Simulation summary

## GeI2 homobilayer
r2SCAN+rVV10 results
remark: this method failed a lab check: normal stiffness
k_n: 34.9 GPa/nm

## amorphous Al0.6Si0.4N1.13 deposited on gallium nitride
r2SCAN meta-GGA results
remark: a learned potential made the glass
insulator density: 2.85 g cm⁻³
optical dielectric constant of the insulator: 4.01

## monolayer GeS on Td-MoTe2
r2SCAN+rVV10 with HSE06 band edges results
remark: this method failed a lab check: a barrier's change between two contacts, against spectra
n-type SBH: 1.64 eV
p-type SBH: 0.760 eV

## sodium fluoride (100) on a cubic gallium nitride (100) substrate
r2SCAN+rVV10 results
work of separation per unit area: 0.901 J m-2
minimum interfacial distance: 2.28 Å
potential step due to the interface dipole: -2.49 eV

## Nb3Pt on amorphous HfO2
r2SCAN with HSE06 band edges results
remark: a learned potential made the glass; doubtful
p-type SBH: 4.06 eV

## Si/Si0.5Ge0.5 on Si0.75Ge0.25(001)
HSE06 + spin-orbit coupling results
conduction band offset (Si0.5Ge0.5 relative to Si): 0.338 eV
valence band offset (Si relative to Si0.5Ge0.5): -0.397 eV
calculated energy gap of Si: 0.961 eV
calculated energy gap of Si0.5Ge0.5: 0.902 eV
experiment: the interface of Si with Si0.5Ge0.5: conduction band offset = 30 meV (Si0.5Ge0.5's edge is the higher, film, strained, on unstrained Si (y = 0), error 60 meV, in situ x-ray photoemission), valence band offset = 0.24 eV (Si0.5Ge0.5's edge is the higher, film, strained, on Si0.75Ge0.25 buffer, error 60 meV, in situ x-ray photoemission)

## antimony telluride (0001)/calcium monophosphide (10-10) interface
r2SCAN+rVV10 with HSE06 band edges results
valence band offset (Sb2Te3 relative to CaP): -0.208 eV
conduction band offset (Sb2Te3 relative to CaP): -1.02 eV

## thallium(0001)/MoSSe monolayer (Se side down) contact
r2SCAN+rVV10 with HSE06 band edges results
remark: this method failed a lab check: a barrier's change between two contacts, against spectra
n-type SBH: 0.450 eV
p-type SBH: 1.50 eV

## TiAl(101) on KCl(001) (rock salt structure)
r2SCAN+rVV10 results
interfacial spacing d: 2.41 Å

## P-4m2 InGaP2(100) [zincblende (110)] on Pm-3m BaSnO3(100), fit 2
r2SCAN+rVV10 results
work of separation per unit area: 1.04 J m-2
minimum interfacial distance: 2.17 Å
potential step due to the interface dipole: 0.734 eV

## scandium monosulfide (100) on a copper(110) substrate, lattice match 2
r2SCAN+rVV10 results
work of separation per unit area: 1.91 J m-2
minimum interfacial distance: 2.31 Å
ΔΦ (ScS relative to Cu): -1.74 eV

## scandium digermanide (010) on a MnGa(110) substrate
r2SCAN+rVV10 results
work of separation per unit area: 2.68 J m-2
minimum interfacial distance: 2.64 Å
ΔΦ (ScGe2 relative to MnGa): 0.652 eV

## hafnium(0001) on a polar orthorhombic hafnia-type hafnium oxide (100) substrate
r2SCAN+rVV10 with HSE06 band edges results
n-type SBH: 1.52 eV
experiment: Hf on HfO2: Schottky barrier for electrons = 2.15 eV (passive or anodic film on its parent metal, in electrolyte, internal photoemission)

## amorphous neodymium oxide deposited on 4H-SiC
r2SCAN meta-GGA results
remark: a learned potential made the glass
insulator density: 6.47 g cm⁻³
optical dielectric constant of the insulator: 4.08

## pentatantalum trisilicide (110) on a Si2CN4(100) substrate
r2SCAN+rVV10 results
remark: this method failed a lab check: work of separation
work of separation per unit area: 2.67 J m-2

## cubic germanium telluride (110)/hafnium silicate (100) interface
r2SCAN+rVV10 with HSE06 band edges results
valence band offset (GeTe relative to HfSiO4): 4.69 eV
conduction band offset (GeTe relative to HfSiO4): -2.32 eV

## titanium monoboride (001) on a rubidium iodate (11-20) substrate
r2SCAN+rVV10 results
minimum interfacial distance: 1.41 Å
potential step due to the interface dipole: -0.518 eV

## copper(001) on a barium sulfate (001) substrate
r2SCAN+rVV10 results
remark: this method failed a lab check: a work of adhesion's change between two substrates
interface separation energy: 0.490 J m-2
W_ad (capped at 2γ_metal): 0.486 J m-2
wetting angle θ: 139 °

## lanthanum antimonide (100)/strontium zinc oxide (101)
r2SCAN+rVV10 with HSE06 band edges results
remark: this method failed a lab check: a barrier's change between two metals on one substrate
n-type SBH: 0.668 eV
p-type SBH: 3.19 eV

## calcium peroxide (001)/germanium monosulfide (100) interface
r2SCAN+rVV10 with HSE06 band edges results
valence band offset (CaO2 relative to GeS): -1.20 eV
conduction band offset (CaO2 relative to GeS): 2.23 eV

## I-42m Cu2ZnSiTe4(001) on P4/nmm LaOF(001)
r2SCAN+rVV10 with HSE06 band edges results
valence band offset (Cu2ZnSiTe4 relative to LaOF): 2.33 eV
conduction band offset (Cu2ZnSiTe4 relative to LaOF): -3.18 eV

## germanium selenide (001) on a monoclinic bismuth vanadate (010) substrate
r2SCAN+rVV10 results
work of separation per unit area: 0.350 J m-2
minimum interfacial distance: 2.03 Å
potential step due to the interface dipole: -0.576 eV

## amorphous silica covered by AuNb
r2SCAN with HSE06 band edges results
remark: a learned potential made the glass; doubtful
p-type SBH: 4.89 eV

## indium monosulfide (100)/hafnium triselenide (101) interface, lattice match 2
r2SCAN+rVV10 with HSE06 band edges results
valence band offset (InS relative to HfSe3): -1.15 eV
conduction band offset (InS relative to HfSe3): -0.0871 eV

## Zr5Al3C(10-10) on a gallium phosphide (100) substrate
r2SCAN+rVV10 results
remark: this method failed a lab check: work of separation
work of separation per unit area: 2.23 J m-2

## D019 ZrNi3 (P63/mmc)
r2SCAN meta-GGA results
calculated electronic band gap: 0.00 eV

## amorphous zirconia covered by Ti3Mo
r2SCAN meta-GGA results
remark: a learned potential made the glass; this method failed a lab check: effective work function on HfO₂
effective work function: 3.77 eV

## lithium arsenide (0001) on an indium phosphide (111)B substrate
r2SCAN+rVV10 results
work of separation per unit area: 1.35 J m-2
minimum interfacial distance: 2.60 Å
potential step due to the interface dipole: -1.35 eV

## Cmcm SrSn(010) on I41/amd ScPO4(110)
r2SCAN+rVV10 results
minimum interfacial distance: 2.43 Å
potential step due to the interface dipole: -1.43 eV

## MnPS3 homobilayer
r2SCAN+rVV10 results
k_n: 52.6 GPa/nm
interlayer shear force constant per unit area: 11.8 GPa/nm
spacing between the closest atomic planes of the two layers: 3.26 Å

## amorphous hafnium oxide covered by LuSn
r2SCAN meta-GGA results
remark: a learned potential made the glass
work function Φ of the detached electrode: 3.22 eV
unrelaxed interfacial separation energy per unit area: 2.77 J m-2

## rhodium(111) on a rutile-type titanium dioxide (110) substrate
r2SCAN+rVV10 results
interfacial spacing d: 1.79 Å